Q: What does r²SCAN give for rhombohedral MgLu2SiO6 [R-3]?
A: The electron effective mass is 0.43 m₀.

Q: What does mBEEF give for cubic Ti4Pt4Si3Ge [P-43m]?
A: The electron effective mass is 0.55 m₀.

Q: What does LAK give for tetragonal ordered Ge0.75Si0.25 [P-4m2] (under an applied pressure of 8 GPa) (remark: doubtful)?
A: The electron effective mass is 0.26 m₀.

Task: estimate the PBEsol result for rhombohedral Ge2AlTaO6 [R-3m].
Answer: electron effective mass 0.49 m₀

Q: What does r²SCAN give for trigonal Ba2SrMg6N6 [P-31m]?
A: The electron effective mass is 0.52 m₀.

Q: What does PBEsol give for rhombohedral NaGaIn2Br6 [R-3]?
A: The electron effective mass is 1.40 m₀.

Q: What does r²SCAN give for In2AlP2Sb [Cm]?
A: The electron effective mass is 0.10 m₀.

Task: estimate the PBEsol result for tetragonal MgCuAgHfTe4 [I-4] (remark: doubtful).
Answer: electron effective mass 0.45 m₀

Task: estimate the rev-vdW-DF2 result for tetragonal K3AuI2 [I4/mmm].
Answer: electron effective mass 0.63 m₀

Q: What does LDA give for monoclinic AlGa2P2Sb [Cm]?
A: The electron effective mass is 0.24 m₀.

Task: estimate the PBEsol result for monoclinic SrBiBO4 [C2/m] (remark: doubtful).
Answer: electron effective mass 0.72 m₀

Task: estimate the rMS-RPBEl result for monoclinic Au3AlGa2Se6 [C2/m].
Answer: electron effective mass 0.12 m₀

Task: estimate the r2SCAN+D3(BJ)-ATM result for monoclinic Ba2CdIn2O6 [C2/m].
Answer: electron effective mass 0.38 m₀

Task: estimate the MGGAC result for tetragonal ordered Mg0.2Cd0.8S [I-4m2].
Answer: electron effective mass 0.23 m₀

Task: estimate the HSE06 result for trigonal InAl3Sb2P2 [P3m1].
Answer: electron effective mass 0.15 m₀

Task: estimate the WC result for trigonal Sr2CaSe3 [P-3m1].
Answer: electron effective mass 0.39 m₀

Q: What does r²SCAN give for cubic Cs2NaIrCl6 [Fm-3m]?
A: The electron effective mass is 0.71 m₀.

Q: What does WC give for orthorhombic GaTaO4 [Cmmm]?
A: The electron effective mass is 0.59 m₀.

Q: What does r²SCAN give for rhombohedral TlPbTeI [R3m]?
A: The electron effective mass is 0.56 m₀.

Task: estimate the LDA result for Mg3Ga2O6 [R3m].
Answer: electron effective mass 0.27 m₀

Q: What does PBEsol give for orthorhombic Pd3MgO6 [Cmmm]?
A: The electron effective mass is 1.12 m₀.

Task: estimate the TM result for Cs2KAt3 [P-3m1].
Answer: electron effective mass 0.29 m₀

Task: estimate the TASK result for trigonal LaAgCdSb2 [P3m1].
Answer: electron effective mass 0.38 m₀

Q: What does PBEsol give for monoclinic Li2CaBr4 [C2/m]?
A: The electron effective mass is 0.36 m₀.

Task: estimate the PBEsol+U result for orthorhombic MgY2O4 [Cmcm].
Answer: electron effective mass 0.95 m₀

Q: What does PBEsol give for monoclinic Be2Sn2P3Sb [C2] (remark: doubtful: the gap is so narrow that the bands may be inverted)?
A: The electron effective mass is 0.31 m₀.

Q: What does r2SCAN+SOC give for FrLiZnTeSe [C2221]?
A: The electron effective mass is 0.19 m₀.

Q: What does LDA give for trigonal Be3CdZn2Se6 [P3m1]?
A: The electron effective mass is 0.15 m₀.

Q: What does r²SCAN give for monoclinic IrSbP [P2_1/c]?
A: The electron effective mass is 1.41 m₀.

Task: estimate the vdW-DF3-opt2 result for tetragonal CuScCl4 [I-4].
Answer: electron effective mass 2.16 m₀

Q: What does WC give for Ga6ScAlO12 [R-3]?
A: The electron effective mass is 0.27 m₀.

Task: estimate the r2SCAN+D3(BJ) result for trigonal Na2TeO3 [P321].
Answer: electron effective mass 1.07 m₀